DFT results

KAsS₃ [Immm]
functional: M06-SX
calculated band gap: 2.78 eV

Nb₃W₄Mo [I4/mmm], at 2.5 GPa
functional: SOGGA
density of states within about 0.4 eV of the Fermi level: 0.506 states/eV per atom

Cu2ScInS4 [P2221]
functional: DFT-r2SCAN
energy of formation: -1.00 eV per atom

Zr₃NbMg₂C₂ [P3m1]
functional: DFT-HSE06
elastic constant C33: 182.5 GPa
elastic constant C44: 24.69 GPa
Poisson's ratio (Hill average): 0.286
longitudinal speed of sound in a polycrystal: 5.846 km/s
transverse speed of sound in a polycrystal: 3.199 km/s
elastic Debye temperature: 404.1 K

TaFePt₂ [I4/mmm], spins parallel
functional: DFT (LDA)
calculated band gap: 0.00 eV

gamma′-TiNi₃
functional: DFT-HSE06
remark: doubtful: the average over energy may be far from the value at the Fermi level itself, and can even change the other way
density of states within about 0.2 eV of the Fermi level: 0.269 states/eV per atom

rock-salt zinc oxide
functional: SevenNet-l3i5 (machine-learned potential)
shear modulus (Hill average): 60.03 GPa
Young's modulus (Hill average): 161.3 GPa
elastic constant C11: 227.9 GPa
elastic constant C12: 143.5 GPa
elastic constant C44: 76.05 GPa
Poisson's ratio (Hill average): 0.343
observed: ZnO (P63mc): shear modulus = 44.3 GPa, Young's modulus = 125 GPa (ceramic, approximate, extrapolated to zero porosity, ultrasonic velocity), Poisson's ratio = 0.36 (polycrystal, 298 K)

VFe₄AlSi₂ [R3m], -1.6% uniaxial strain along [0001]
functional: DFT-r2SCAN
density of states within about 0.4 eV of the Fermi level: 0.404 states/eV per atom
energy relative to the unstrained cell: 3.504 meV/atom
uniaxial stress, positive in tension: -6.619 GPa

Y2ZnSnO6 [C2/m]
functional: DFT-PBEsol
hole mass (harmonic mean over directions): 0.966 m_e

rutile-type iridium oxide
functional: DFT-PBEsol
bulk modulus: 300 GPa

YAgSe2 [C2/m], on the lattice of YAgS2
functional: TASK
hole mass (harmonic mean over directions): 0.406 m_e

Zr3In2Ga [P4/mmm], -2.25% uniaxial strain along [100]
functional: DFT-HSE06
calculated band gap: 0.00 eV

Si3CSe8 [C2]
functional: DFT-PBEsol
bulk modulus: 17 GPa

Fe₂Ni₅Zn [I4/mmm]
functional: DFT (LDA)
density of states within about 0.2 eV of the Fermi level: 0.974 states/eV per atom
spin polarisation near the Fermi level: -35.87 %
largest spin moment on one atom: 2.361 μB

Cs₂Rb₂KCuSb₂ [R3̄m], +2% biaxial strain in the (10-10) plane
functional: MACE-MPA-0 (machine-learned potential)
volume: 42.6 Å³ per atom

LaFeAl₂O₆ [P4/mmm]
functional: AM05
remark: not the ground state
density of states within about 0.2 eV of the Fermi level: 0.120 states/eV per atom
spin polarisation near the Fermi level: -86.03 %
largest spin moment on one atom: 3.914 μB

BaTi2ZrO6 [P4/mmm]
functional: SevenNet-0 (machine-learned potential)
lowest optical phonon at the zone centre (negative if imaginary): -185.5 cm⁻¹

Ba₂C₂Br [C2/c], on the lattice of Ba2C2I
functional: DFT-r2SCAN
calculated band gap: 0.00 eV

Sc4Ga3Ge [Pmm2]
functional: MACE-MPA-0 (machine-learned potential)
energy of formation: -0.69 eV per atom

Na₂AgAsS₄ [I4̄]
functional: PET-MAD-S 1.6 (machine-learned potential)
bulk modulus: 32 GPa

TiV₂CrN₄ [Cmmm]
functional: DFT-PBEsol
remark: doubtful
volume: 8.7 Å³ per atom

Au₂CdSiS₃Te [Cm]
functional: DFT-PBEsol
energy of formation: -0.24 eV per atom

Nb₂VAu₂ [I4/mmm]
functional: PET-MAD-S 1.6 (machine-learned potential)
lowest optical phonon at the zone centre (negative if imaginary): 86.75 cm⁻¹

Ga2Al4N3P3 [Cm]
functional: DFT-r2SCAN
hole mass (harmonic mean over directions): 0.456 m_e

CuMnS₂ [P6₃/mmc]
functional: PBEsol+DMFT
calculated band gap: 0.00 eV

FrCs₃H₄O₄ [Cm]
functional: PET-MAD-S 1.6 (machine-learned potential)
energy relative to the P1 order with 50% unlike pairs: 4.018 meV/atom

Ti2STe3 [Pm]
functional: DFT-HSE06
calculated band gap: 0.00 eV

cubic perovskite cesium lead chloride, -3% biaxial strain in the (001) plane
functional: SCAN
calculated smallest direct gap: 1.845 eV

Sc3PtGaAl2SnGe [Ima2]
functional: MS-PBEl
density of states within about 0.4 eV of the Fermi level: 0.450 states/eV per atom

gadolinium zirconate [C2/m]
functional: M08-SO
net moment: 1.27 μB per atom

Hf₂Ga₃ [Cmcm]
functional: DFT-PBEsol
energy of formation: -0.46 eV per atom

delafossite LaCuO₂ [R3̄m], +1.6% biaxial strain in the (10-10) plane
functional: r2SCAN+D4
energy relative to the unstrained cell: 5.420 meV/atom
mean in-plane stress, positive in tension: 2.979 GPa